Computed values

With r2SCAN+rVV10, we obtain for a surface Si atom (bonded to 3 Si, and to Al of the adsorbate; 0.1 Å below the adsorbate-free surface's top heavy atom; one of 2 alike) beside reacted AlEt3 (split into C4H10Al (on Si) and C2H5 (on Si)) on bare Si(100) slab with p(2×2) dimer buckling (surface coverage 0.85 nm⁻²) (remark: other products may be lower) a min. Si-Si bond distance of 2.37 Å, a length of the longest silicon–silicon bond of 2.40 Å and a Si–Al(ads) bond length of 2.58 Å.